Q: What does r2SCAN+rVV10 give for a (0 1 0)-oriented AgMg2InS4 surface (Pmn2_1)?
A: The surface energy per unit area is 0.65 J/m^2.

Task: estimate the DFT (r2SCAN) result for a (11-20)-oriented ThNiAl surface (P-62m) (no spin).
Answer: surface energy per unit area 1.53 J/m^2

Task: estimate the DFT (r2SCAN) result for a (1 3 -1)-oriented monoclinic Cu2GeS3 surface (remark: may be polar).
Answer: surface energy per unit area 0.46 J/m^2

Q: What does DFT (r2SCAN) give for the (10-17) surface of RbScO2 (R-3m)?
A: The surface energy per unit area is 0.56 J/m^2.

Q: What does DFT (r2SCAN) give for a (3 1 2)-oriented CuAl2-type FeSn2 surface?
A: The surface energy per unit area is 0.86 J/m^2.

Task: estimate the r2SCAN+rVV10 result for a (1 3 1)-oriented CaRhAs2 surface (Cmcm).
Answer: surface energy per unit area 0.84 J/m^2

Task: estimate the DFT (r2SCAN) result for the (11-22) surface of Sr4Zn3Si5 (P63/mmc).
Answer: surface energy per unit area 0.93 J/m^2

Task: estimate the DFT (r2SCAN) result for a (1 0 1)-oriented CuBe2GaS4 surface (I-4).
Answer: surface energy per unit area 0.92 J/m^2

Task: estimate the DFT (r2SCAN) result for a (0 1 0)-oriented La3HgO2 surface (Immm).
Answer: surface energy per unit area 0.68 J/m^2

Task: estimate the DFT (r2SCAN) result for a (1 0 1)-oriented Ta5Ge3 surface (I4/mcm).
Answer: surface energy per unit area 2.34 J/m^2

Task: estimate the DFT (r2SCAN) result for a (1 0 1)-oriented AlAsO3 surface (Pnma).
Answer: surface energy per unit area 0.30 J/m^2

Q: What does DFT (r2SCAN) give for a (0001)-oriented Y5Co19P12 surface (P-62m)?
A: The surface energy per unit area is 1.94 J/m^2.

Task: estimate the DFT (r2SCAN) result for a (1 1 -1)-oriented LiGaGe2Te6 surface (Cc).
Answer: surface energy per unit area 0.15 J/m^2

Q: What does DFT (r2SCAN) give for the (106) surface of ZrNb2Pd9 (I4/mmm)?
A: The surface energy per unit area is 2.15 J/m^2.

Task: estimate the r2SCAN+rVV10 result for the (114) surface of AgInSnSe4 (I-4).
Answer: surface energy per unit area 0.63 J/m^2

Q: What does r2SCAN+rVV10 give for a (0 0 1)-oriented CuGa3As2Te2 surface (P-4m2) (remark: may be polar)?
A: The surface energy per unit area is 1.14 J/m^2.

Task: estimate the DFT (r2SCAN) result for a (1 1 0)-oriented tetragonal Mo5Si3 surface (I4/mcm).
Answer: surface energy per unit area 2.47 J/m^2

Q: What does DFT (r2SCAN) give for a (1 1 1)-oriented Sc2V3O8 surface (C2/m)?
A: The surface energy per unit area is 1.29 J/m^2.

Task: estimate the DFT (r2SCAN) result for a (0 0 1)-oriented TlIn5S6 surface (P2_1/m) (remark: perhaps lowered by a distortion).
Answer: surface energy per unit area 0.27 J/m^2

Q: What does DFT (r2SCAN) give for a (1 0 1)-oriented CsTe4 surface (P2_1/c)?
A: The surface energy per unit area is 0.18 J/m^2.

Task: estimate the DFT (r2SCAN) result for a (11-20)-oriented Fe2Co3Ga surface (P-3m1).
Answer: surface energy per unit area 2.44 J/m^2

Q: What does r2SCAN+rVV10 give for a (0 1 2)-oriented AlI2Cl5 surface (Pmn2_1)?
A: The surface energy per unit area is 0.08 J/m^2.

Task: estimate the DFT (r2SCAN) result for a (1 0 1)-oriented Ag2Ga2Te3Se surface (C2).
Answer: surface energy per unit area 0.31 J/m^2

Q: What does DFT (r2SCAN) give for the (013) surface of TiMoB2 (Amm2)?
A: The surface energy per unit area is 3.61 J/m^2.

Task: estimate the DFT (r2SCAN) result for the (201) surface of Zr3TiN4 (Cmmm).
Answer: surface energy per unit area 1.51 J/m^2

Q: What does DFT (r2SCAN) give for a (0 1 0)-oriented Lu3HfAs4 surface (Cmmm)?
A: The surface energy per unit area is 0.80 J/m^2.

Q: What does DFT (r2SCAN) give for the (010) surface of Y2ReC2 (Pnma)?
A: The surface energy per unit area is 1.48 J/m^2.

Q: What does r2SCAN+rVV10 give for a (0 0 1)-oriented LuBi2O4Cl surface (P4/mmm)?
A: The surface energy per unit area is 0.56 J/m^2.

Task: estimate the DFT (r2SCAN) result for the (100) surface of Sc2In3Al (Cmmm).
Answer: surface energy per unit area 1.13 J/m^2

Task: estimate the r2SCAN+rVV10 result for the (001) surface of TlWSbO6 (Ima2) (remark: may be polar).
Answer: surface energy per unit area 1.21 J/m^2

Task: estimate the DFT (r2SCAN) result for a (0 0 1)-oriented SrTiN2 surface (P4/nmm).
Answer: surface energy per unit area 0.75 J/m^2

Q: What does DFT (r2SCAN) give for a (1 1 0)-oriented kesterite Cu2ZnSiTe4 surface (remark: may be polar)?
A: The surface energy per unit area is 0.42 J/m^2.